DFT results

DFT (LDA) predicts that a nanosheet of graphite (C) (P6_3/mmc) (layer number N = 1) has an energy of cleavage of 0.19 J/m^2.

rev-vdW-DF2 gives a sheet of GeBiSbTe4 (Cm) (1 layer) (remark: doubtful) an ionization energy of 5.41 eV.

HSE06@PBE predicts that the (11-20) surface plane of Ga2AlPAs2 (P3m1) (slab thickness = 7.9 Å) has an ionization energy of 5.61 eV.

DFT (LDA) predicts that Pb6S3SeTe2 (P2/m) (remark: doubtful: it includes the strain energy of another functional's geometry) has a ΔE_f of -0.52 eV/atom.

PBE+D3(BJ) gives a nanosheet of SbOBr (P4/nmm) (layer number N = 1) an energy of cleavage of 0.31 J/m^2.

WC predicts that the (010) surface plane of orthorhombic ZnSb (Pbca) (slab thickness = 11.5 Å) has an ionization energy of 4.41 eV.

DFT-PBEsol predicts that neutral Sb(i) in SrZrPd2Sb2 (R3m) (supercell size: 24 atoms, reference: pure elements) has an E_f of 2.53 eV.

DFT-r2SCAN predicts that N(O) (4-fold site) in M'-type YTaO4 (substitution level 1/16) has a cell spin magnetic moment of 1 Bohr magnetons and a max. atomic spin moment m_s of 0.528 Bohr magnetons.

PBE0@PBE gives the (010) surface of InGaAl2N4 (Cm) (8.1 Å film) an electron affinity of 3.45 eV.

DFT-PBEsol predicts that the (11-20) surface plane of BiSb (R3m) (slab thickness = 11.2 Å) (remark: doubtful: it includes the strain energy of another functional's geometry) has a γ_surf of 0.47 J/m^2.

DFT-r2SCAN predicts that the (10-10) surface plane of wurtzite InSb (P6_3mc) (slab thickness = 8.0 Å) (remark: doubtful: it includes the strain energy of another functional's geometry) has a γ_surf of 0.38 J/m^2.

HSE06@PBE gives ordered CdSe0.75S0.25 (P-43m) a theoretical VBM–CBM gap of 1.53 eV.